DFT results

r²SCAN+rVV10 predicts that the etch step (*O)3Si(OH) + H2O(g) → (*O)2Si(OH)2 + *OH (H2O breaking the Si-O back bond, with a neighbouring group of the surface as the proton's relay) on amorphous SiO2 with a free OH density of 1.4 nm⁻² (at the Si that starts bonded to O at 1.62, O at 1.64, O at 1.64 and O at 1.66 Å, whose 1.64 Å bond breaks, 1.45 nm² cell) (remark: one patch of a glass that a learned potential made; one site of one small amorphous model; other bonds change too; the surface is metastable, as it has a lower form) has a zero-point correction to the activation barrier (from the adsorbed state) of -0.08 eV, a zero-point correction to the transition-state energy (relative to the separated reactants) of 0.06 eV and a zero-point correction to the reaction energy (from the separated reactants to the product) of 0.13 eV.